Calculated properties

r2SCAN+D3(BJ) run on CuF3 in C2/m, sheet, 1 layer finished: max. atomic spin moment ms = 1.205 μB
HISS run on K2AgVSe4 in Fddd, #70, (100) facet, 7.3 Å thick film finished: max. atomic spin moment ms = 2.394 μB
HSE run on CsFeI3 in C2/m, #12 finished: max. atomic spin moment ms = 3.504 μB
r2SCAN+rVV10 run on BaCrS2 in P4/nmm, #129 finished: max. atomic spin moment ms = 3.227 μB
HSE run on LaFeO3 in Pnma, #62, S_O center (5-fold site), 1 out of 24 finished: max. atomic spin moment ms = 4.110 μB
HISS run on MnPbTeO6 in P312, #149, (11-20) facet, 5.1 Å thick film (remark: not the ground state; doubtful: the result may have an error that comes from the set-up or the analysis) finished: max. atomic spin moment ms = 2.577 μB
r²SCAN run on SrNi2F6 in P-31m, #162, (11-20) facet, 7.8 Å thick film finished: max. atomic spin moment ms = 1.752 μB
LDA run on MnPtSe4 in C2/m, #12 (remark: not the ground state) finished: max. atomic spin moment ms = 2.871 μB
HSE run on K2InTiCl6 in R-3 finished: max. atomic spin moment ms = 0.882 μB
r2SCAN+D4 run on Ca3SiO in Imma, #74, In_Ca center (11-fold site), 1 out of 18 finished: max. atomic spin moment ms = 0.109 μB
r²SCAN run on CaWO4 in I41/a, #88, Zr_Ca center, dopant: Zr, 12.5% (remark: doubtful) finished: max. atomic spin moment ms = 0.391 μB
GGA-PBEsol run on Cu2NiSnO4 in P2/m, #10 finished: max. atomic spin moment ms = 1.524 μB
HISS run on Y2MnAsO8 in I-4m2, #119, (100) facet, 3.5 Å thick film finished: max. atomic spin moment ms = 1.691 μB
HSE run on CuWO4 in P21/c, #14, (001) facet, 7.9 Å thick film (remark: not the ground state) finished: max. atomic spin moment ms = 0.773 μB
WC run on InNiO3 in R3c, #161 finished: max. atomic spin moment ms = 0.721 μB
GGA-PBEsol run on Sr3Bi2 in R-3, #148, Te_Bi center, dopant: Te, 16.7% finished: max. atomic spin moment ms = 0.044 μB
r²SCAN run on FeAlO4 in I41md, #109 (remark: not the ground state) finished: max. atomic spin moment ms = 2.220 μB
SOGGA11 run on spinel Ni2GeO4 finished: max. atomic spin moment ms = 1.595 μB; vs experiment: ordered moment 2.2 μB (cubic, for Ni, 4.2 K)
r²SCAN run on MnHfF6 in R-3, #148 finished: max. atomic spin moment ms = 4.447 μB
TASK run on CsFeMo2O8 in P-3, #147 (remark: not the ground state) finished: max. atomic spin moment ms = 4.280 μB
GGA-PBEsol run on Hf2CrN3 in Immm, #71, (001) facet, 4.6 Å thick film finished: max. atomic spin moment ms = 2.295 μB
HSE run on KNaLi2Ti2Cr2Se8 in C2/m finished: max. atomic spin moment ms = 3.199 μB
PBEsol+U run on La2ZnCrO6 in R-3, #148 finished: max. atomic spin moment ms = 2.209 μB
HSE run on K2PuCl6 in C2/m, #12, (110) facet, 11.7 Å thick film finished: max. atomic spin moment ms = 3.915 μB